Task: estimate the r2SCAN+rVV10 result for CaCu$_{2}$O$_{3}$ in Cmmm, #65 (remark: doubtful: it includes the strain energy of another functional's geometry).
Answer: ΔE$_{f}$ -1.57 eV per atom

Q: What does DFT (r2SCAN) give for Co$_{5}$GaAs in P4/mmm, #123?
A: The ΔE$_{f}$ is 0.03 eV per atom.

Task: estimate the DFT-LDA result for TiNiSi$_{4}$ in F222, #22 (remark: doubtful: it includes the strain energy of another functional's geometry).
Answer: ΔE$_{f}$ -0.27 eV per atom

Q: What does DFT (r2SCAN) give for Ba$_{4}$Ga in I4/m, #87?
A: The ΔE$_{f}$ is -0.21 eV per atom.